Computed values

DFT-r2SCAN predicts that BaSr6Zn2 (C2/m) (remark: metallic, and in good metals electrons carry most of the heat) has a Pugh's ratio B/G of 1.49, a longitudinal speed of sound of 2.90 km s⁻¹, a transverse elastic wave velocity vt of 1.73 km s⁻¹, a mean sound velocity vm of 1.91 km s⁻¹, a ΘD of 160 K and a theoretical minimum κL of 0.28 W/m-K. DFT-r2SCAN gives V2Cu (P21/m) (remark: metallic, and in good metals electrons carry most of the heat) a Pugh's ratio B/G of 2.38, a longitudinal speed of sound of 5.92 km s⁻¹, a transverse elastic wave velocity vt of 3.07 km s⁻¹, a mean sound velocity vm of 3.44 km s⁻¹, a ΘD of 438 K and a theoretical minimum κL of 1.2 W/m-K. r²SCAN+U predicts that K2Ni(NO3)4 (Cc) has a Pugh's ratio B/G of 2.57, a longitudinal speed of sound of 3.66 km s⁻¹, a transverse elastic wave velocity vt of 1.85 km s⁻¹, a mean sound velocity vm of 2.08 km s⁻¹, a ΘD of 257 K and a theoretical minimum κL of 0.71 W/m-K. DFT-r2SCAN gives Hf2CuGe2 (C2/m) (remark: metallic, and in good metals electrons carry most of the heat) a Pugh's ratio B/G of 1.89, a longitudinal speed of sound of 4.75 km s⁻¹, a transverse elastic wave velocity vt of 2.65 km s⁻¹, a mean sound velocity vm of 2.95 km s⁻¹, a ΘD of 343 K and a theoretical minimum κL of 0.86 W/m-K.